Calculated properties

## fluorine at a coherent Σ3 (111)[1$\bar{1}$0] twin boundary in face-centered cubic copper, 1.51 solute atoms per nm²
DFT (r2SCAN) results
remark: this method missed its lab check; the solute's site lies off the boundary plane
ΔE$_{seg}$ of the lowest-energy segregation site vs. the most stable bulk Cu site (negative = favourable): 0.00 eV